MoAs$_2$ (molybdenum diarsenide) (Cmc2$_1$) by DFT-r2SCAN => calculated band gap E$_g$ 0.0 eV [experiment: MoAs2 (C2/m): band gap = 0 eV (a metal, no gap)]
Zn2SeS (P-4m2), 3 + 3 superlattice by DFT-r2SCAN => directionally averaged hole effective mass (harmonic mean) 0.388 m_e
Sc6SiGeS4 (Pmmn), 2 + 2 superlattice by TM => average DOS within approximately ±0.4 eV of the Fermi level 0.323 states/eV per atom
CsScCdS3 (Cmcm) by TPSS (remark: doubtful: it includes the strain energy of another functional's geometry) => formation energy per atom -1.4 eV atom⁻¹
VSe$_2$ (vanadium diselenide) (P$\bar{3}$m1) by r²SCAN+D3(BJ) (remark: not the ground state; doubtful) => average DOS within approximately ±0.4 eV of the Fermi level 0.644 states/eV per atom
CrMoO4 (R3m), 1 + 1 superlattice by r²SCAN+rVV10 => cell volume per atom 10 Å3/atom
CdTlAu$_2$Sc$_4$ (P4/mmm), 1:1 superlattice by r²SCAN+SOC => average DOS within approximately ±0.4 eV of the Fermi level 0.790 states/eV per atom
NiCuNb (Imma), 1:1 superlattice by DFT-HSE06 (remark: doubtful: it includes the strain energy of another functional's geometry) => formation energy per atom 0.1 eV atom⁻¹
CaSn2Se3 (P-3m1) by RPA@r²SCAN => formation energy per atom -1.0 eV atom⁻¹
YAl2 (Fd-3m) by PBEsol+SOC => calculated band gap E$_g$ 0.0 eV [experiment: band gap = 0 eV (a metal, no gap)]
SnInAg$_6$ (Cmmm), 1:1 superlattice by DFT-r2SCAN => density 9.823 g/cc, average nearest-neighbor distance 2.965 Å, lattice parameter a 5.978 Å, b-axis length 8.343 Å, cell length c 5.971 Å, mean separation ⟨d⟩ between indium and its 12 closest neighbors 2.971 Å
CuCo$_3$ (Imm2) by DFT-r2SCAN => average DOS within approximately ±0.4 eV of the Fermi level 0.791 states/eV per atom, spin polarization near the Fermi level -65.67 %, largest local spin magnetic moment μ$_{spin}$ 1.863 μ_B
Ti4ZnRh (P4/mmm), 1 + 1 superlattice by SCAN => average DOS within approximately ±0.4 eV of the Fermi level 0.639 states/eV per atom
PbSeS (P4/mbm), 1 + 1 superlattice by DFT-r2SCAN (remark: doubtful: the gap is so narrow that the bands may be crossed or inverted) => calculated band gap E$_g$ 0.1 eV
SnVO$_4$ (Cmmm), 1:1 superlattice by DFT-r2SCAN => density 5.920 g/cc, average nearest-neighbor distance 1.943 Å, lattice parameter a 6.476 Å, b-axis length 6.521 Å, cell length c 3.104 Å, mean separation ⟨d⟩ between tin and its 6 closest neighbors 2.053 Å
AlPd$_2$Sr (Pmmn) by DFT-PBEsol => formation energy per atom -0.7 eV atom⁻¹
RhIrTi (P2/c), 2:2 superlattice by DFT-PBEsol => formation energy per atom -0.7 eV atom⁻¹
Ni$_3$Co$_2$Fe$_3$Mo$_2$ (Pc), 2:2 superlattice by MACE-MPA-0 (machine-learned potential) => formation energy per atom 0.0 eV atom⁻¹
GaInAg$_2$O$_4$ (P2/c), 2:2 superlattice by WC (remark: doubtful) => directionally averaged hole effective mass (harmonic mean) 0.759 m_e
Al$_2$RuCu (P4/mmm), 2:2 superlattice by DFT-PBEsol => formation energy per atom -0.5 eV atom⁻¹
InPd$_2$Cu$_2$Li (P$\bar{4}$m2), 2:2 superlattice by DFT-PBEsol => cell volume per atom 15 Å3/atom
HgCdO$_2$ (P2$_1$/c), 2:2 superlattice by HSE06+D3(BJ) => median photon energy hν for optical transitions 5.890 eV
V$_2$CrC (Cmcm) by revTPSS (remark: doubtful: it includes the strain energy of another functional's geometry) => formation energy per atom -0.3 eV atom⁻¹
paramontroseite VO2 (Pnma) by DFT-PBEsol => average DOS within approximately ±0.4 eV of the Fermi level 0.512 states/eV per atom, spin polarization near the Fermi level 85.94 %, largest local spin magnetic moment μ$_{spin}$ 0.840 μ_B